| crystal | symmetry | theory | remark | mixing enthalpy with respect to P63mc CdO and P63mc MgO [meV/atom] |
|---|---|---|---|---|
| MgCd3O4 | P3m1 | r2SCAN | doubtful: it includes the strain energy of another functional's geometry | 42.80 |